## HfZrVTe6 (space group R3)
rev-vdW-DF2 results
magnetic moment: 0.18 Bohr magnetons per atom

## Mn2Fe3Co2 (space group Cm)
GGA-PBEsol results
magnetic moment: 1.70 Bohr magnetons per atom

## CoTiCl6 (space group R-3), at the lattice parameters of MnTiCl6
SCAN results
magnetic moment: 0.38 Bohr magnetons per atom

## Co2Pd2Mn (space group I4mm)
AM05 results
magnetic moment: 1.50 Bohr magnetons per atom